DFT results

Crystal	Symmetry	System	Theory	Remark	Result
SiO<sub>2</sub>(101) (α-cristobalite, 4.9 single silanols/nm²)	-	band of the Ta-O stretch of OH bonded to Ta (the lower in wavenumber of 2 such; one mode per cell) at the reacting site before the step Ta-O-H* + HfCl4 → Ta-O-HfCl3* + HCl (earlier: TaCl5 binds at O-H and loses Cl as HCl, then H2O replaces the grafted group's Cl with OH, releasing HCl (four times)), 1.6 nm² cell	PBEsol	such values missed their lab check in r2SCAN+rVV10	ν̃_harm 577 1/cm
clean anatase TiO<sub>2</sub>(101) surface	-	C atom (bonded to H, 2 C and Mg; one of 2 alike) of intact adsorbed MgCp2, coverage 0.86 per nm²	r2SCAN ΔSCF on r2SCAN+rVV10 geometries	its lab check passed, but had no case like this; partly dissociated, with a bond stretched by over 18%	BE(C 1s) relative to E<sub>vac</sub> of the surface prior to adsorption (single-line experimental calibration) 288.81 eV
alpha-Al<sub>2</sub>O<sub>3</sub>	#167	Y–Ge defect pair (Y<sub>Al</sub>–Ge<sub>Al</sub>), charge 0, spin 1/2, about C3 symmetry, nucleus: O with 4 Al at 1.83 to 1.99 Å, 4.19 Å from the atom with the most spin, mean of 3 alike	r2SCAN on HSE06 geometries	this charge is never the stable one; in a test radical the isotropic part was over 25% off the all-electron value	a<sub>iso</sub>(¹⁷O) -6.07 MHz; ¹⁷O anisotropic HFCC A<sub>aniso</sub> (A∥ = A<sub>iso</sub> + 2A_aniso) -0.81 MHz
InP	#216	substitutional Bi on the P site at the P-core 30° Shockley partial, Burgers vector 1/6⟨112⟩, line along ⟨110⟩, glide plane (111), core structure: glide set, with its core atoms paired along the line, one defect per 16.7 Å of line	HSE06 on r2SCAN geometries	the same calculation in r2SCAN missed its lab check in Si	binding energy to the dislocation (positive = attractive) at a Fermi level 0.55 eV above the VBM 0.36 eV; binding energy to the dislocation (positive = attractive) at a Fermi level 1.29 eV above the VBM 0.43 eV
unsupported (11-20) film of hexagonal (P-3m1) La<sub>2</sub>O<sub>3</sub>, 8 cation layers thick	-	indexed on a 3.9 × 3.9 × 6.1 Å cell, with 4 H2O taken up on each face per 41 Å² cell	one-shot HSE06 on r2SCAN+rVV10 orbitals and geometries	not checked against measurements; some molecules are loosely bound and turn easily; sensitive to the arrangement of H	IE shift vs. bare film (from bulk E<sub>v</sub>, avg. of both faces) 1.16 eV
a shorted capacitor of tetragonal (P4mm) PbZr0.5Ti0.5O3 (001) between V(001) electrodes	-	17 cation planes thick, ending in (Zr,Ti)O2, ordered alloy, bcc V strained to fit the film, abrupt single-domain model	LDA on r2SCAN+rVV10 geometries	the same calculation in r2SCAN+rVV10 missed its lab check; the electrode is strained by up to 5.3%; carriers spilled into the film in r2SCAN+rVV10, so barriers and fields reflect a pinned band edge, not the interface; electrons in the film probably pin an interface's barrier; includes any change in the interface's bonding	switching-induced shift of the electron injection barrier (P away from minus toward the electrode) 0.23 eV
clean Ti(0001)	-	ordered monolayer of the carboxylic acid C7H6O2 (R-COOH → RCOO* + ½ H2, R = phenyl), 4.49 molecules per nm², 2 per cell	optB88-vdW on rev-vdW-DF2 geometries	this kind of calculation missed its lab check; r2SCAN+rVV10's magnetism here may be an artefact; such changes were mostly too negative; noisy by about 0.05 eV; a carboxylate has bent over, and binds through its carbon too; without spin, though the layer may be magnetic	work function shift ΔΦ on coating -1.27 eV
SiH<sub>2</sub>I<sub>2</sub>* → SiH<sub>2</sub>I* + I* on the Ni-terminated δ-Ni<sub>2</sub>Si(100) surface (b < a < c setting) with 5.7 Cl/nm² preadsorbed	-	1.05 nm² cell	rev-vdW-DF2	this method missed its lab check on clean surfaces' barriers	E<sub>a</sub> of the reverse step, with the products adsorbed apart as the reference 1.54 eV; transition-state energy relative to the gas-phase reactant -1.16 eV; ΔE<sub>TS</sub> relative to the clean surface (gas-phase reference for both) 1.18 eV
reaction of the SiGe model cluster SiH<sub>2</sub>(OH)-GeH<sub>3</sub> with OH⁻ and N(CH<sub>3</sub>)<sub>4</sub>⁺ in water that breaks the Si–Ge bond	-	3 further explicit waters, etchant at 1 mol/L, its parts already together, associative path	PBE0-D3(BJ)/SMD//B3LYP-D4	this method missed its lab check	G<sub>rel</sub> of the product complex (25 °C, reference: infinitely separated reactants) -86.2 kJ/mol
N3≡Ga• dangling bond near the SiO<sub>2</sub>/Al<sub>0.25</sub>Ga<sub>0.75</sub>N polar-face interfaces	-	0.6 Å into the Al0.25Ga0.75N from interface 1, the metal face, (0001), of Al0.25Ga0.75N against SiO2, total charge 0, reaction: Ga• + H2O → Ga-OH + H	HISS	one path at one site in one model; the released atom ends up bonded, not free; the end is hardly a minimum; the products have a lower arrangement; not checked against measurements	back-reaction barrier, E<sub>b</sub>,rev 0.01 eV; ΔE = E<sub>final</sub> − E<sub>initial</sub> 1.99 eV
the transition state in the aqueous oxidation of the Ge-Si bond of GeH3-SiH3 (a cluster model of SiGe) by ClO⁻	-	3 further explicit waters, etchant at 1 mol/L, one-step oxidation; at this point: Ge-O forms, Si-O forms, Ge-Si breaks and O-Cl breaks	B3LYP-D4/C-PCM	-	distance between the central Ge and the leaving Si 2.483 angstrom; modulus of the imaginary frequency ω<sub>i</sub> 347 1/cm; d(Ge–O) of the forming bond 2.732 angstrom; angle between the forming bond and the leaving-group bond 41 degrees
bond-breaking step Ir(CH<sub>2</sub>CHCH<sub>2</sub>)<sub>3</sub>* → Ir(CH<sub>2</sub>CHCH<sub>2</sub>)<sub>2</sub>(CH<sub>2</sub>CHCH)* + H* on oxygen-precovered iridium (111), 5.0 O nm⁻²	-	1.61 nm² cell	rev-vdW-DF2	this method missed its lab check on clean surfaces' barriers; the barrier may be far too high, as the top wasn't joined to the reactant; the barrier may be too low, as DFT didn't follow the whole path; any barrier to entering the layer is left out; no saddle, as the path falls straight to the products	top of the proposed energy profile, with the gas-phase reactant as the zero of energy -1.07 eV